Simulation summary

## one H atom captured in an O vacancy in a-GaSnZnO_x (Ga:Sn:Zn = 1:2:4), mean over sites, Fermi level at the conduction band minimum, against ½O2 and ½H2
HSE06 (relaxed in HSE06) results
remark: a learned potential made the glass; not checked against measurements
formation energy in charge state +1: 3.24 eV

## α-In₂Se₃-type Al₂S₂Se QL, atomic order S-Al-S-Al-Se (bottom first), the polar form is the one with its fourfold metal below, in a form with sixfold metals and the middle anion off-centre, on the polar form's lattice
PBEsol results
remark: not checked against measurements
relative energy (polar phase set to zero): 90.66 meV per 5-atom cell

## wz-ZnO with Sn and compensating vacancies on 2.08% and 2.08% of the cation lattice sites, respectively, stress-free, one quasi-random Zn46SnO48 cell, single domain
HSE06 results
remark: the same calculation in r2SCAN+rVV10 missed its lab check
d33: 11.8 pm/V
d31: -5.1 pm/V
d15: -9.6 pm/V
d33,f of a substrate-clamped film along the c axis: 6.71 pm/V

## clean Si₀.₅Ge₀.₅(100)-p(2×2) with buckled dimers, O atom (bonded to Mo) of intact adsorbed MoO2Cl2, coverage 0.82 per nm²
r²SCAN on r²SCAN+rVV10 geometries results
remark: one random arrangement of the alloy; at best metastable, as a reacted form is lower
ground-state partial charge on O from Bader analysis: -0.73 e

## Fe atom inserted into amorphous HfO₂, charge -1, Fermi level at mid-gap, mean over cells' lowest sites
HSE06 on r²SCAN geometries results
remark: not checked against measurements; a learned potential made the glass; charge or spin leaves the guest in some cells; the glass settled further in some cells; this method may prefer other sites
insertion energy relative to an isolated Fe atom: 0.73 eV

## bixbyite yttrium(III) oxide, Hᵢ-Hᵢ complex, charge +1, spin 1/2, about C1 symmetry, nucleus: O with 4 Y at 2.26 to 2.32 Å and 1 H at 2.43 Å, 2.43 Å from the atom with the most spin
HSE06 results
remark: this charge is never the stable one
¹⁷O hyperfine coupling (Axx + Ayy + Azz)/3: -17.8 MHz
¹⁷O dipolar hyperfine coupling T (A∥ = a_iso + 2T): -11.7 MHz
¹⁷O nuclear quadrupole coupling e²Qq/h: -1.27 MHz
quadrupolar asymmetry parameter ηQ: 0.40
N↑ − N↓ in the atom's Voronoi cell: 0.067 electrons
s-orbital spin population in the atom's PAW sphere: 0.003 electrons

## MoO₂Cl₂ on unpassivated IrO₂(110), coverage 0.83 per nm², intact
rev-vdW-DF2 results
remark: the same calculation in r2SCAN+rVV10 missed its lab check; the thin slab distorts; at best metastable, as a reacted form is lower in r2SCAN+rVV10
adsorbate binding energy Eb (more negative = stronger binding): -2.53 eV

## bare m-ZrO₂(1̄11) surface, ordered monolayer of the amine C10H6F17N (R-NH2 → RNH2*, R = 1H,1H,2H,2H-perfluorodecyl), 2.25 molecules per nm², 1 per cell
rev-vdW-DF2 results
remark: this kind of calculation missed its lab check; such tilts were far too large
off-normal tilt of the molecular chains: 57 °

## H₂O* → OH* + H* on Ru(0001) with 1.3 2,3-dimethylbutadiene molecules per nm² preadsorbed, 1.59 nm² cell, dmbd: 2,3-dimethylbutadiene
optB88-vdW//rev-vdW-DF2 results
remark: not checked against measurements
reaction energy with each species adsorbed separately: -0.37 eV

## the gas-phase ligand exchange NbBr5 + BCl3 → NbBr4Cl + BBrCl2
ωB97X-D3(BJ) results
first reactant's reacting Nb–Br bond length: 2.45 Å
Mayer bond order of the reacting Nb-Br bond in the first reactant: 1.16
Nb partial charge in the first reactant (Hirshfeld scheme): 0.61 e
B–Cl bond length (reacting bond, second reactant): 1.74 Å
BO_Mayer(B–Cl) of the reacting bond in reactant 2: 1.33
Hirshfeld charge on B in the second reactant: 0.16 e

## Si(100)-(2×1), with one Br on each dimer atom, C atom (in CH3; bonded to 3 H, and to Si of the surface) of reacted InMe3 (split into C2H6BrIn (with Br from the slab, with no bond to the surface) and CH3 (on Si)), coverage 0.85 per nm²
HSE06 ΔSCF on r²SCAN+rVV10 geometries results
remark: not checked against measurements; other products may be lower
chemical shift ΔEb of the C 1s core level relative to C with 3 H and one In as bonded neighbours in an isolated In(CH3)3 molecule: -0.81 eV

## Mo atom inserted into amorphous Hf₂Si₂O₅N₂, charge +2, mean over cells
r²SCAN+rVV10 on r²SCAN geometries results
remark: not checked against measurements; a learned potential made the glass
barrier to diffuse 10 Å from its lowest-energy site: 3.44 eV

## clean monoclinic HfO₂(001) surface, surface Hf atom (bonded to 6 O, and to F of the adsorbate; 1.1 Å below the adsorbate-free surface's top heavy atom; Hf-O 1.97 to 2.62 Å, Hf-adsorbate F 2.16 Å) beside reacted hexafluorobutadiene (split into C4F4 (on Hf and O) and 2 × F (on Hf)), coverage 0.95 per nm²
HSE06 ΔSCF on r²SCAN+rVV10 geometries results
remark: its lab check passed, but had no case like this; the surface is metastable, as it has a lower form; its calibration, in a metal, may not carry over; other products may be lower; less sure for a transition metal in a compound
EB(Hf 4f7/2) (adsorbate-free surface E_vac = 0, calibrated to one experimental line): 21.80 eV

## substitutional C on the Si site with added H near the HfO₂/Si(001) interface, 3.2 Å into the Si from interface 1, the upper (001) face of Si against HfO2
HSE06 results
remark: one site in one model; a metastable level; this method missed its lab check
thermodynamic transition level ε(0/-1) relative to the Si valence band maximum: 0.66 eV

## amorphous InGaZnO₄ with a low mass density of 5.53 g cm⁻³, Zn atom (neighbours O at 2.00, 2.03, 2.07 and 2.19 Å; H at 1.78 Å; nearest metal Ga at 2.87 Å; 1.78 Å from the defect) at an O vacancy holding one H (charge 0; as H on metal; the missing O was bonded to 1 Ga and 2 Zn; nearest metals Zn at 1.6 Å, Zn at 1.8 Å, Ga at 2.2 Å, Zn at 3.3 Å and Ga at 3.3 Å)
r2SCAN results
remark: not checked against measurements; a learned potential made the glass; the isotropic part lacks core polarization; this form is never the stable one in HSE06
contact hyperfine coupling to the Zn-67 nucleus: 43.8 MHz
principal ⁶⁷Zn hyperfine coupling constant of smallest magnitude: 41.3 MHz
intermediate-magnitude principal component of the zinc-67 hyperfine interaction: 42.0 MHz
principal value of A(⁶⁷Zn) with the largest magnitude: 48.1 MHz

## gas-phase proton-transfer reaction Hf(CH₃O)₃(NH₂) + NH₃ → Hf(CH₃O)₂(NH₂)₂ + CH₃OH
transition-state theory with Eckart tunneling on ωB97M-V//ωB97X-D3(BJ) results
remark: this method missed its lab check on rates
base-10 logarithm of the high-pressure-limit probability of reaction per collision at 100 °C: -9.7
base-10 logarithm of the high-pressure-limit probability of reaction per collision at 200 °C: -8.4
base-10 logarithm of the high-pressure-limit probability of reaction per collision at 300 °C: -7.7
base-10 logarithm of the high-pressure-limit probability of reaction per collision at 400 °C: -7.2